Calculated properties

Ar at the Σ5 (001) twist GB in bcc Mo (solute at the most compressed Mo site of the GB, 1 atom per 0.99 nm²) was studied in r²SCAN (remark: this method missed its lab check), where its segregation energy ΔE_seg from a bulk Mo substitutional site (negative if bound) equals -1.25 eV.